Simulation summary

harmonic transition-state theory on rev-vdW-DF2 run on the reaction CH3CH2CH3* → CH3CH2CH2* + H* on Ru(10-11) (remark: this method missed its lab check on barriers) finished: log10 k_fwd (s⁻¹) at 200 °C = 7.6, log10 k_fwd (s⁻¹) at 300 °C = 8.3, log10 k_fwd (s⁻¹) at 400 °C = 8.9, log10 of the reverse rate constant in s⁻¹ at 300 °C, per site at unit coverages = 3.7, log10 of the reaction probability per incident gas molecule at 300 °C = -3.0
harmonic transition-state theory on r2SCAN+rVV10//rev-vdW-DF2 run on surface step CCHCHCCCHO* + O* → CCHCHCCCO* + OH* on the (111) face of molybdenum (remark: the same calculation in rev-vdW-DF2 missed its lab check on barriers) finished: log₁₀(k1/s⁻¹), forward step, per site with θ = 1 for each adsorbed reactant, T = 200 °C = -0.1, log₁₀(k1/s⁻¹), forward step, per site with θ = 1 for each adsorbed reactant, T = 300 °C = 2.3, log₁₀(k1/s⁻¹), forward step, per site with θ = 1 for each adsorbed reactant, T = 400 °C = 3.9, log10 of the reverse rate constant in s⁻¹ at 300 °C, per site at unit coverages = 4.2